DFT results

Task: estimate the PET-OMat-S (machine-learned potential) result for Cd₃FeLu₄ (P4/mmm) (remark: doubtful: it relaxed to a cell whose proportions differ from the given one's by over 8%).
Answer: bulk modulus 58 GPa

Q: What does GAM give for La3YBiSb3 (Amm2)?
A: The theoretical band gap is 0.00 eV.

Task: estimate the HSE06 result for Cu₂Fe₃Ir₃ (Cmmm) (-3.6% (001) biaxial strain, out-of-plane dimension fixed).
Answer: magnetic moment 1.55 μB per atom

Q: What does EAM (force field) give for CoTi₄W (Cmmm)?
A: The lowest optical phonon at the zone centre (negative if imaginary) is 61.25 cm⁻¹.